Mo(110) surface with a 1/2 ML (2×1) oxygen overlayer in threefold sites, O atom (in C3H7O; bonded to C, and to 3 Mo of the surface) of reacted Ti(OiPr)4 (split into C9H21O3Ti (on Mo and O) and C3H7O (on Mo)), at a coverage of 0.55/nm² by PBEsol ΔSCF on r2SCAN+rVV10 geometries (remark: not checked against measurements; other products may be lower) -> core-level O 1s binding-energy shift (relative to O bonded to C and Ti in gaseous Ti(OiPr)4, after adding the adsorbate-free surface's work function) 0.76 eV
amorphous In-Ga-Zn oxide (In:Ga:Zn = 3:2:1), O atom (neighbours Ga at 1.86 Å (which has 4 O), Ga at 2.02 Å (5 O), In at 2.12 Å (6 O), In at 2.18 Å (6 O)), defect-free, quenched sample 5 by HSE06 ΔSCF on r2SCAN geometries (remark: not checked against measurements; a learned potential made the glass) -> EB(O 1s) − ⟨EB(O 1s, defect-free film)⟩ 0.42 eV
alpha-Al2O3 (R-3c), La on Al's site next to La on Al's site, charge 0, atom: O with 4 Al at 1.89 to 2.12 Å and 1 La at 2.85 Å, 2.8 Å from the defect by PBEsol ΔSCF on r2SCAN geometries (remark: such values missed their lab check) -> EB(O 1s) − EB(O 1s, perfect crystal) 0.25 eV
a-In–Ga–Zn–O with cation ratio In:Ga:Zn = 2:3:1, O atom (of those within 4 Å) whose 1s level changes most at an O vacancy (charge +2) by LAK ΔSCF on r2SCAN geometries (remark: not checked against measurements; a learned potential made the glass; without the cell's charged background, about 0.2 eV higher per unit of positive charge; some sites include a lasting rearrangement of the glass) -> average O 1s binding energy shift of 36 sites with respect to the O average in the defect-free film 0.41 eV, ΔBE(O 1s) relative to the O mean in the defect-free film (min of 36 sites) -0.71 eV, XPS binding-energy shift of O 1s from the oxygen average in the defect-free film (highest value among 36 sites) 1.38 eV, ΔBE(O 1s) vs. the defect-free film's O mean, avg. of the 8 sites bonded to 2 In + 1 Ga 0.03 eV, site-averaged O 1s CLS in 2 In + 1 Ga + 1 Zn coordination (5 sites, site BE minus mean O BE in the defect-free film) 0.41 eV, ΔBE(O 1s) vs. the defect-free film's O mean, avg. of the 7 sites bonded to 1 In + 2 Ga 0.73 eV
α-cristobalite SiO2(101) with 4.9 NH2 per nm², O atom (bonded to N of the surface) of reacted O3 (split into H2NO (with NH2 from the slab, with no bond to the surface) and O2 (on Si)), coverage 0.61 per nm² by r2SCAN ΔSCF on r2SCAN+rVV10 geometries (remark: not checked against measurements; one of several forms of this termination; the surface is metastable, as it has a lower form; other products may be lower; less sure, as electrons probably drifted into a level that the hole pulls down) -> O 1s core-electron binding energy shift (ΔCEBE) relative to O bound to O in an isolated O3 molecule -4.10 eV, final-state relaxation contribution to the O 1s chemical shift referenced to O bonded to O in the free O3 molecule -2.21 eV
amorphous Ga-Zn-O with Ga:Zn = 5:1, O atom (of a hydroxyl; neighbours Ga at 1.91 Å (which has 5 O), Ga at 1.95 Å (3 O); H at 1.007 Å; 1.01 Å from the defect) at interstitial H (charge -1; as a hydroxyl; nearest metals Ga at 2.4 Å, Ga at 2.5 Å, Ga at 2.6 Å, Ga at 2.6 Å and Ga at 2.9 Å) by r2SCAN ΔSCF (remark: a learned potential made the glass; metals trap two of the electrons; includes a lasting rearrangement of the glass; without the cell's charged background, about 0.2 eV higher per unit of positive charge) -> EB(O 1s) − ⟨EB(O 1s, defect-free film)⟩ 0.92 eV
amorphous Ga-Zn-O with Ga:Zn = 1:2, O atom (of a hydroxyl; neighbours Ga at 1.91 Å (which has 4 O), Zn at 2.02 Å (4 O); H at 0.984 Å; 0.98 Å from the defect) at interstitial H (charge +1; as a hydroxyl; nearest metals Ga at 2.5 Å, Zn at 2.5 Å, Zn at 2.8 Å, Ga at 3.0 Å and Zn at 3.3 Å) by LAK ΔSCF on r2SCAN geometries (remark: a learned potential made the glass; includes a lasting rearrangement of the glass; without the cell's charged background, about 0.2 eV higher per unit of positive charge) -> EB(O 1s) − ⟨EB(O 1s, defect-free film)⟩ 1.52 eV
all-amorphous Al2O3-on-InGaZnO4 stack, O atom (bonded to 2 Ga at 1.89 to 1.97 Å and 1 Zn at 2.03 Å; 2.3 Å from the defect's centre; 2.3 Å into the amorphous InGaZnO4 from the interface) at N on O's site with added H (charge 0; 0.7 Å into the amorphous InGaZnO4 from the interface) in a stack by HSE06 ΔSCF (remark: atoms' shifts narrowly missed their lab check; one small model of the interface; includes a wider rearrangement of the stack) -> O 1s core-level shift (CLS) referenced to the same atom in the defect-free cell -0.33 eV
amorphous Ga-Zn oxide (Ga:Zn = 1:1), O atom (of a hydroxyl; neighbours Ga at 1.93 Å (which has 5 O), Zn at 1.98 Å (4 O), Zn at 2.31 Å (5 O); H at 0.972 Å; 0.97 Å from the defect) at interstitial H (charge -1; as a hydroxyl; nearest metals Zn at 2.4 Å, Ga at 2.4 Å, Zn at 2.4 Å, Zn at 2.6 Å and Ga at 3.2 Å) by HSE06 ΔSCF on r2SCAN geometries (remark: a learned potential made the glass; metals trap two of the electrons; includes a lasting rearrangement of the glass; without the cell's charged background, about 0.2 eV higher per unit of positive charge) -> EB(O 1s) − ⟨EB(O 1s, defect-free film)⟩ 1.67 eV
a-In–Ga–Zn–O with cation ratio In:Ga:Zn = 5:1:6, O atom (neighbours In at 2.02 Å (which has 5 O), In at 2.08 Å (5 O), In at 2.17 Å (6 O), In at 2.58 Å (6 O)), pristine, quenched model 6 by HSE06 ΔSCF on r2SCAN geometries (remark: not checked against measurements; a learned potential made the glass) -> EB(O 1s) − ⟨EB(O 1s, defect-free film)⟩ -0.14 eV
a-In–Ga–Zn–O with cation ratio In:Ga:Zn = 1:1:4, O atom (neighbours Zn at 1.97 Å (which has 4 O), Zn at 2.00 Å (4 O), Zn at 2.05 Å (4 O), Zn at 2.16 Å (3 O); 2.59 Å from the defect) at an O vacancy with one H 2.1 Å away (charge -1; as H on metal; the missing O was bonded to 1 Ga and 2 Zn; the metals nearest to the vacant site are Ga at 1.5 Å, Zn at 1.6 Å, Zn at 1.9 Å, Ga at 3.3 Å and Zn at 3.4 Å) by r2SCAN ΔSCF (remark: not checked against measurements; a learned potential made the glass; it may ionize in a larger cell; metals trap two of the electrons, and in HSE06 such forms are almost never as stable as charge +1; without the cell's charged background, about 0.2 eV higher per unit of positive charge) -> EB(O 1s) − ⟨EB(O 1s, defect-free film)⟩ -0.53 eV
all-amorphous HfO2-on-InGa3Zn2O8 stack, O atom (bonded to 1 Ga at 1.86 Å, 1 Hf at 2.08 Å and 1 In at 2.12 Å; 2.1 Å from the defect's centre; 1.8 Å into the amorphous InGa3Zn2O8 from the interface) at a Ga vacancy with added 3 H (charge +3; spin moment 1 μB; 2.4 Å into the amorphous InGa3Zn2O8 from the interface) in a stack by r2SCAN ΔSCF on HSE06 geometries (remark: atoms' shifts narrowly missed their lab check; one small model of the interface; the mean of any spin-split line; includes a wider rearrangement of the stack; an unsure alignment; atoms move off their sites) -> O 1s chemical shift from the average binding energy in the bulk-like region of the amorphous InGa3Zn2O8 in the absence of the defect 0.69 eV
MgO (Fm-3m), Na on Mg's site, charge -1, atom: O with 5 Mg at 2.00 to 2.09 Å and 1 Na at 2.22 Å, 2.2 Å from the defect by HSE06 ΔSCF on r2SCAN geometries (remark: such values missed their lab check) -> EB(O 1s) − EB(O 1s, perfect crystal) -0.81 eV
amorphous In-Ga-Zn oxide (In:Ga:Zn = 1:1:2), O atom (of those within 4 Å) whose 1s level changes most at an O vacancy holding one H (charge -1; with two electrons trapped on metals) by r2SCAN ΔSCF (remark: not checked against measurements; a learned potential made the glass; without the cell's charged background, about 0.2 eV higher per unit of positive charge; most sites may ionize in a larger cell; some sites include a lasting rearrangement of the glass; most sites are probably less stable than at charge +1) -> average O 1s binding energy shift of 29 sites with respect to the O average in the defect-free film -0.30 eV, ΔBE(O 1s) relative to the O mean in the defect-free film (min of 29 sites) -1.36 eV, XPS binding-energy shift of O 1s from the oxygen average in the defect-free film (highest value among 29 sites) 0.91 eV, ΔBE(O 1s) vs. the defect-free film's O mean, avg. of the 3 sites bonded to 1 Ga + 2 Zn 0.14 eV, ΔBE(O 1s) vs. the defect-free film's O mean, avg. of the 3 sites bonded to 1 Ga + 3 Zn 0.50 eV, site-averaged O 1s CLS in 1 In + 1 Ga + 2 Zn coordination (3 sites, site BE minus mean O BE in the defect-free film) 0.14 eV
a-In–Ga–Zn–O with cation ratio In:Ga:Zn = 1:4:1, O atom (of a hydroxyl; neighbours Ga at 1.90 Å (which has 4 O), Ga at 2.05 Å (5 O); H at 0.984 Å; 0.98 Å from the defect) at interstitial H (charge +1; as a hydroxyl; nearest metals Ga at 2.4 Å, Ga at 2.4 Å, Ga at 2.8 Å, Zn at 3.0 Å and Ga at 3.1 Å) by HSE06 ΔSCF on r2SCAN geometries (remark: a learned potential made the glass; without the cell's charged background, about 0.2 eV higher per unit of positive charge) -> EB(O 1s) − ⟨EB(O 1s, defect-free film)⟩ 1.82 eV
beta-Ga2O3, K replacing Ga (K_Ga), charge -2, on the Ga site with 6 O at 1.94 to 2.07 Å, atom: O with 2 Ga at 1.76 Å and 1 K at 2.29 Å, 2.3 Å from the defect by r2SCAN ΔSCF (remark: such values missed their lab check) -> O 1s core-level shift relative to the same site in the perfect crystal -1.90 eV, ΔEB(O 1s) relative to the perfect-crystal O site average -1.78 eV, initial-state O 1s binding-energy shift with respect to the corresponding site in the pristine crystal -2.06 eV, final-state contribution to the O 1s core-level shift relative to the same site in the perfect crystal 0.16 eV
all-amorphous Al2O3-on-In3GaZn2O8 stack, O atom (bonded to 1 H at 1.00 Å, 2 In at 2.18 to 2.30 Å and 1 Al at 2.23 Å; bonded to the added H and Al; 6.7 Å into the amorphous In3GaZn2O8 from the interface) at Al on In's site with added H (charge +1; 6.9 Å into the amorphous In3GaZn2O8 from the interface) in a stack by r2SCAN ΔSCF on HSE06 geometries (remark: atoms' shifts narrowly missed their lab check; one small model of the interface) -> O 1s core-level shift (CLS) referenced to the same atom in the defect-free cell 1.84 eV
amorphous In-Zn-O with In:Zn = 1:2, O atom (neighbours Zn at 1.96 Å (which has 4 O), Zn at 1.99 Å (4 O), Zn at 1.99 Å (5 O), In at 2.19 Å (4 O); 2.51 Å from the defect) at an O vacancy with one H 2.9 Å away (charge -1; as H on metal; the missing O was bonded to 1 In and 3 Zn; the metals nearest to the vacant site are Zn at 1.5 Å, Zn at 1.6 Å, Zn at 1.9 Å, In at 2.7 Å and In at 2.9 Å) by LAK ΔSCF on r2SCAN geometries (remark: not checked against measurements; a learned potential made the glass; metals trap two of the electrons, and in HSE06 such forms are almost never as stable as charge +1; without the cell's charged background, about 0.2 eV higher per unit of positive charge) -> EB(O 1s) − ⟨EB(O 1s, defect-free film)⟩ -0.06 eV
amorphous Ga-Zn oxide (Ga:Zn = 2:1), O atom (neighbours Ga at 1.92 Å (which has 4 O), Ga at 1.98 Å (3 O), Ga at 2.03 Å (5 O), Zn at 2.18 Å (4 O); 2.8 Å from the defect) at interstitial H (charge -1; as H on metal; nearest metals Ga at 1.5 Å, Ga at 3.3 Å, Zn at 3.3 Å, Ga at 3.3 Å and Ga at 3.4 Å) by r2SCAN ΔSCF (remark: not checked against measurements; a learned potential made the glass; usually not the lowest form at this charge; includes a lasting rearrangement of the glass; without the cell's charged background, about 0.2 eV higher per unit of positive charge) -> EB(O 1s) − ⟨EB(O 1s, defect-free film)⟩ 0.73 eV
clean (111) surface of rhodium, O atom (in CH2O; bonded to C, and to 2 Rh of the surface) of the adsorbed product of the step OMe* → H2C=O* + H* (earlier: OMe is adsorbed alone), at a coverage of 1.01/nm² by RPBE ΔSCF on r2SCAN+rVV10 geometries (remark: not checked against measurements; the product may have lower forms) -> core-level O 1s binding-energy shift (relative to O bonded to H and C in gaseous MeOH, after adding the adsorbate-free surface's work function) -3.56 eV
clean (-111)-oriented monoclinic ZrO2 surface, O atom (in C9H21O3Ti; bonded to C and Ti, and to Zr of the surface; one of 2 alike) of reacted Ti(OiPr)4 (split into C9H21O3Ti (on O and Zr) and C3H7O (on Zr)), at a coverage of 0.56/nm² by r2SCAN ΔSCF on r2SCAN+rVV10 geometries (remark: not checked against measurements; other products may be lower) -> O 1s binding energy shift referenced to the O bonded to C and Ti in gas-phase TTIP 0.37 eV, initial-state part of the O 1s shift (relative to O bonded to C and Ti in gaseous Ti(OiPr)4) 1.49 eV, final-state (screening) part of the O 1s shift (relative to O bonded to C and Ti in gaseous Ti(OiPr)4) -1.12 eV
amorphous In-Ga oxide (In:Ga = 1:2), O atom (neighbours Ga at 1.89 Å (which has 5 O), In at 2.11 Å (5 O), In at 2.14 Å (5 O), In at 2.36 Å (6 O)), defect-free, quenched sample 4 by r2SCAN ΔSCF (remark: not checked against measurements; a learned potential made the glass) -> EB(O 1s) − ⟨EB(O 1s, defect-free film)⟩ -0.11 eV
4H-SiC(0001) with an overlayer of Al2O3, O atom (bonded to 3 Al at 1.75 to 1.94 Å; 3.4 Å from the defect's centre; 5.0 Å into the amorphous Al2O3 from the interface at the C face (000-1) of 4H-SiC) at an O vacancy (charge 0; 5.3 Å into the amorphous Al2O3 from the interface at the C face (000-1) of 4H-SiC) in a stack by PBEsol ΔSCF on HSE06 geometries (remark: atoms' shifts narrowly missed their lab check; one small model of the interface) -> O 1s core-level shift (CLS) referenced to the same atom in the defect-free cell -0.45 eV, contribution of initial-state effects to the oxygen 1s XPS shift compared with the same atom without the defect -0.55 eV, contribution of final-state screening to the oxygen 1s XPS shift compared with the same atom without the defect 0.10 eV
a-In–Ga–Zn–O with cation ratio In:Ga:Zn = 1:3:6, O atom (neighbours Ga at 1.82 Å (which has 4 O), Ga at 1.84 Å (4 O), Zn at 1.97 Å (4 O)), pristine, quenched model 6 by LAK ΔSCF on r2SCAN geometries (remark: not checked against measurements; a learned potential made the glass) -> EB(O 1s) − ⟨EB(O 1s, defect-free film)⟩ 0.71 eV
rutile GeO2 (P4_2/mnm, no. 136), Ga–F complex (Ga_Ge–F_O), charge 0, atom: O with 2 Ge at 1.86 Å and 1 Ga at 1.93 Å, 1.9 Å from the defect by r2SCAN ΔSCF (remark: such values missed their lab check) -> EB(O 1s) − EB(O 1s, perfect crystal) -0.43 eV, initial-state term of ΔEB(O 1s) (defective minus perfect crystal) -0.49 eV, final-state contribution to the O 1s core-level shift relative to the perfect crystal 0.06 eV
amorphous Ga-Zn-O with Ga:Zn = 1:5, O atom (of those within 4 Å) whose 1s level changes most at an O vacancy (charge 0) by r2SCAN ΔSCF (remark: not checked against measurements; a learned potential made the glass; some sites include a lasting rearrangement of the glass) -> average O 1s binding energy shift of 28 sites with respect to the O average in the defect-free film -0.16 eV, ΔBE(O 1s) relative to the O mean in the defect-free film (min of 28 sites) -0.84 eV, XPS binding-energy shift of O 1s from the oxygen average in the defect-free film (highest value among 28 sites) 0.60 eV, site-to-site variation (1σ) in the O 1s core-level shift across 28 sites 0.34 eV, ΔBE(O 1s) vs. the defect-free film's O mean, avg. of the 8 sites bonded to 1 Ga + 2 Zn -0.28 eV, ΔBE(O 1s) vs. the defect-free film's O mean, avg. of the 6 sites bonded to 1 Ga + 3 Zn 0.21 eV
all-amorphous HfO2-on-In3GaZn2O8 stack, O atom (bonded to 2 In at 2.15 to 2.17 Å and 2 Hf at 2.22 to 2.33 Å; 4.5 Å from the defect's centre; 0.8 Å into the amorphous In3GaZn2O8 from the interface) at an O vacancy (charge +2; 0.1 Å into the amorphous HfO2 from the interface) in a stack by r2SCAN ΔSCF on HSE06 geometries (remark: atoms' shifts narrowly missed their lab check; one small model of the interface; includes a wider rearrangement of the stack; atoms move off their sites) -> O 1s chemical shift from the average binding energy in the bulk-like region of the amorphous In3GaZn2O8 in the absence of the defect 0.26 eV
amorphous In-Ga-Zn oxide (In:Ga:Zn = 4:1:1), O atom (of a hydroxyl; neighbours In at 2.21 Å (which has 5 O), In at 2.39 Å (5 O), In at 2.41 Å (5 O); H at 0.968 Å; 0.97 Å from the defect) at interstitial H (charge -1; as a hydroxyl; nearest metals In at 2.6 Å, In at 2.7 Å, In at 2.7 Å, In at 2.7 Å and In at 2.7 Å) by r2SCAN ΔSCF (remark: a learned potential made the glass; the structure isn't a minimum in HSE06; it may ionize in a larger cell; metals trap two of the electrons, and in HSE06 such forms are almost never as stable as charge +1; without the cell's charged background, about 0.2 eV higher per unit of positive charge) -> EB(O 1s) − ⟨EB(O 1s, defect-free film)⟩ 1.31 eV
a-In–Ga–Zn–O with cation ratio In:Ga:Zn = 3:1:1, O atom (neighbours Ga at 1.80 Å (which has 4 O), Ga at 1.82 Å (3 O); 3.84 Å from the defect) at an O vacancy holding one H (charge -1; as H on metal; the missing O was bonded to 2 In, 1 Ga and 1 Zn; nearest metals Zn at 2.0 Å, Ga at 2.1 Å, In at 2.3 Å, In at 2.5 Å and In at 3.2 Å) by r2SCAN ΔSCF (remark: not checked against measurements; a learned potential made the glass; it may ionize in a larger cell; metals trap two of the electrons, and in HSE06 such forms are almost never as stable as charge +1; without the cell's charged background, about 0.2 eV higher per unit of positive charge) -> EB(O 1s) − ⟨EB(O 1s, defect-free film)⟩ -0.89 eV
amorphous In-Zn oxide (In:Zn = 1:5), O atom (neighbours Zn at 1.90 Å (which has 3 O), Zn at 1.92 Å (3 O), Zn at 1.98 Å (4 O), Zn at 2.01 Å (4 O); 3.5 Å from the defect) at an O vacancy holding one H (charge +1; as H on metal; the missing O was bonded to 1 In and 3 Zn; nearest metals In at 2.0 Å, Zn at 2.1 Å, Zn at 2.3 Å, Zn at 3.1 Å and Zn at 3.2 Å) by HSE06 ΔSCF on r2SCAN geometries (remark: not checked against measurements; a learned potential made the glass; without the cell's charged background, about 0.2 eV higher per unit of positive charge) -> EB(O 1s) − ⟨EB(O 1s, defect-free film)⟩ 0.63 eV
Mo(110)/m-HfO2(010)/Mo(110) stack with 5.6 extra O atoms per nm², added O atom (bonded to 3 Hf at 2.07 to 2.11 Å; 3.8 Å into the monoclinic HfO2(010) from the electrode's outer plane) at interstitial O (3.8 Å into the monoclinic HfO2(010) from the electrode's outer plane) in a stack by PBEsol ΔSCF on r2SCAN geometries (remark: atoms' shifts narrowly missed their lab check; one small model of the interface; includes a wider rearrangement of the stack; atoms move off their sites; the shift's zero is unsure by a few tenths of an eV) -> oxygen 1s core-electron binding energy relative to its average between 3 and 5.5 Å from the metal in defect-free monoclinic HfO2(010) -0.26 eV, initial-state part of the O 1s XPS chemical shift, measured from the mean line position 3–5.5 Å away from the metal in (010)-oriented monoclinic HfO2 with the defect absent -0.28 eV, final-state (screening) component of the O 1s binding-energy shift with respect to the mean peak position 3–5.5 Å from the metal in monoclinic HfO2(010) without the defect 0.02 eV
amorphous In-Zn oxide (In:Zn = 1:1), O atom (of a hydroxyl; neighbours Zn at 2.05 Å (which has 5 O), Zn at 2.05 Å (4 O); H at 0.974 Å; 0.97 Å from the defect) at interstitial H (charge -1; as a hydroxyl; nearest metals Zn at 2.5 Å, Zn at 2.7 Å, In at 2.8 Å, In at 2.8 Å and In at 3.0 Å) by HSE06 ΔSCF on r2SCAN geometries (remark: a learned potential made the glass; it may ionize in a larger cell; metals trap two of the electrons, and in HSE06 such forms are almost never as stable as charge +1; without the cell's charged background, about 0.2 eV higher per unit of positive charge) -> EB(O 1s) − ⟨EB(O 1s, defect-free film)⟩ 0.09 eV